Computed values

We ran PBE on NaAg2 (P6/mmm) and found that its near-Fermi-level density of states (DOS, window half-width ≈ 0.4 eV) is 0.263 states/eV per atom. When ZrGeSi (F222, orthorhombic) is calculated with LDA, the near-Fermi-level density of states (DOS, window half-width ≈ 0.4 eV) is 0.327 states/eV per atom. We ran PW91 on Zn substituting for In (4-fold site) in TlIn3SbBi3 (Amm2) (16.7% Zn) and found that its near-Fermi-level density of states (DOS, window half-width ≈ 0.4 eV) is 0.431 states/eV per atom. When a 2D form of NbSSe is calculated with r²SCAN (remark: doubtful), the near-Fermi-level density of states (DOS, window half-width ≈ 0.4 eV) is 0.501 states/eV per atom. When a neutral Ti vacancy in TiNiCd (P-62m) (27-atom cell) is calculated with PBEsol, the near-Fermi-level density of states (DOS, window half-width ≈ 0.4 eV) is 0.985 states/eV per atom, the spin polarisation near the Fermi level is 0.48 %, the M_tot per cell is 0.117 Bohr magnetons and the largest local spin magnetic moment μ_spin is 0.051 Bohr magnetons. When Mo_Ti in rock-salt TiC (Fm-3m, cubic) (sublattice concentration 1/16) is calculated with LDA, the near-Fermi-level density of states (DOS, window half-width ≈ 0.4 eV) is 0.233 states/eV per atom. We ran r²SCAN on hcp In and found that its near-Fermi-level density of states (DOS, window half-width ≈ 0.4 eV) is 0.465 states/eV per atom. We ran MS2 on Al2CaSi2 (P-3m1, trigonal) and found that its near-Fermi-level density of states (DOS, window half-width ≈ 0.4 eV) is 0.093 states/eV per atom.